First-principles data

When Bi2TiAlO6 [Fm-3m] (at 3 GPa) is calculated with revTPSS, the computed band gap is 0.00 eV.

When HgZn3S3Te [Cm] is calculated with HSEsol, the computed band gap is 0.83 eV.

When tetragonal germanium oxide (P = 4.5 GPa) is calculated with mBJ, the harmonic mean of the directional hole effective masses is 1.624 mₑ.

We ran PET-OMat-S (machine-learned potential) on W4Pt3 [I4mm, #107] and found that its volume per atom is 15.9 Å3/atom.